Computed values

We ran MACE-MPA-0 (machine-learned potential) on ordered Sn0.1Si0.4Ge0.5 (space group R3m) (+2% biaxial strain in the (11-20) plane) and found that its strain-induced change in total energy is 7.989 meV/atom and its mean in-plane stress σ∥ (positive = tensile) is 2.686 GPa.